DFT results

HSE06 hybrid DFT run on Ga₃ZnY₄ [Pmm2, No. 25], neutral V_{Zn}, 32-atom cell, from the pure elements (remark: doubtful: it includes the strain energy of another functional's geometry) finished: energy of formation = 1.57 eV
DFT (PBEsol) run on Al₃Ga₄ScN₈ [Cm, No. 8], neutral V_{Ga} (site 4 of 4), 32-atom cell, from the pure elements finished: energy of formation = 7.65 eV
MS2 run on RhPtNi2Ge2 [P4mm], neutral Rh-on-Ni antisite, 24-atom cell, from the pure elements (remark: doubtful: it includes the strain energy of another functional's geometry) finished: energy of formation = 0.22 eV
LAK run on VRb₃CO₈ [Cm, No. 8], neutral v_{O} (site 5 of 6), 26-atom cell, from the pure elements (remark: doubtful: it includes the strain energy of another functional's geometry) finished: energy of formation = 0.08 eV
HSE06 hybrid DFT run on NbW2SnS8 [P3m1], neutral S vacancy (site 4 of 8), 36-atom cell, from the pure elements (remark: doubtful: it includes the strain energy of another functional's geometry) finished: energy of formation = 1.99 eV
PET-OMAD-S (machine-learned potential) run on WNb₂TaS₈ [Imm2, No. 44], neutral V_{S} (site 3 of 4), 24-atom cell, from the pure elements (remark: doubtful: it includes the strain energy of another functional's geometry) finished: energy of formation = 2.66 eV
PET-OMat-S (machine-learned potential) run on NiYGe [Pnma, No. 62], neutral Ni_{Ge}, 24-atom cell, from the pure elements finished: energy of formation = 1.60 eV
MACE-MPA-0 (machine-learned potential) run on Y8SiBi3Te4 [R-3m], neutral Te vacancy (site 1 of 2), 32-atom cell, from the pure elements finished: energy of formation = 3.51 eV
r2SCAN meta-GGA run on NiTa₃S₆ [P6₃22, No. 182], neutral V_{Ta} (site 1 of 2), 40-atom cell, from the pure elements finished: energy of formation = 4.43 eV
HSE06 hybrid DFT run on Cu₄AgTi [F-43m, No. 216], neutral Ag_{Cu}, 24-atom cell, from the pure elements (remark: doubtful: it includes the strain energy of another functional's geometry) finished: energy of formation = 0.89 eV
r2SCAN meta-GGA run on ZnCo₄Sc [F-43m, No. 216], neutral Co_{Sc}, 24-atom cell, from the pure elements finished: energy of formation = 2.04 eV
vdW-DF2 run on Zn₃Hg₃S₄Se₂ [Cm, No. 8], neutral Hg_{Se} (next to 1 Hg and 3 Zn), 36-atom cell, from the pure elements (remark: doubtful: it includes the strain energy of another functional's geometry) finished: energy of formation = 2.61 eV
OFR2 run on MoWNbTa [F-43m, No. 216], neutral V_{Ta}, 32-atom cell, from the pure elements (remark: doubtful: it includes the strain energy of another functional's geometry) finished: energy of formation = 5.05 eV
DFT (PBEsol) run on Al₆As₅Sb [R3, No. 146], neutral V_{As} (site 3 of 3), 48-atom cell, from the pure elements finished: energy of formation = 3.50 eV
DFT (PBEsol) run on In₄SbSe₃ [I4/mmm, No. 139], neutral Sb_{Se} (site 2 of 2), 32-atom cell, from the pure elements finished: energy of formation = 0.87 eV
r2SCAN meta-GGA run on Al₃AuLa₃ [C2/m, No. 12], neutral Au_{Al} (next to 2 Al), 42-atom cell, from the pure elements (remark: doubtful: it includes the strain energy of another functional's geometry) finished: energy of formation = -0.69 eV
MACE-MPA-0 (machine-learned potential) run on CoFe₆Si [P4/mmm, No. 123], neutral Fe_{Co}, 32-atom cell, from the pure elements finished: energy of formation = -0.20 eV
DFT-LDA run on Ga₅N₄As [R3m, No. 160], neutral V_{Ga} (site 5 of 5), 30-atom cell, from the pure elements (remark: doubtful: it includes the strain energy of another functional's geometry) finished: energy of formation = 3.87 eV
SevenNet-l3i5 (machine-learned potential) run on beta-SnLi [I4₁/amd, No. 141], neutral V_{Sn} (site 2 of 2), 24-atom cell, Li-rich finished: energy of formation = -0.02 eV
vdW-DF2 run on MgSc5Pt4 [P4/mmm], neutral Mg vacancy, 40-atom cell, from the pure elements (remark: doubtful: it includes the strain energy of another functional's geometry) finished: energy of formation = 0.75 eV
r2SCAN meta-GGA run on NiZrSi [Imm2, No. 44], neutral Zrᵢ, 24-atom cell, from the pure elements finished: energy of formation = 4.38 eV
DFT (PBEsol) run on IrCaNaH₆ [F-43m, No. 216], neutral V_{Na}, 72-atom cell, from the pure elements finished: energy of formation = 4.20 eV
PET-MAD-S 1.6 (machine-learned potential) run on Ba₂SiSe₅ [Cm, No. 8], neutral V_{Se} (site 3 of 4), 32-atom cell, from the pure elements finished: energy of formation = 0.22 eV
r2SCAN+SOC run on AgYMg₂ [Cmcm, No. 63], neutral Bᵢ, 32-atom cell, from the pure elements (remark: doubtful: it includes the strain energy of another functional's geometry) finished: energy of formation = 0.97 eV